- CaYRhGa in Amm2: r2SCAN meta-GGA modulus of elasticity in shear 22.6 GPa, Young's modulus of elasticity 60.6 GPa, ν 0.34, density 5.38 g/cm³, modulus of hydrostatic compression 61.1 GPa, universal elastic anisotropy index 0.67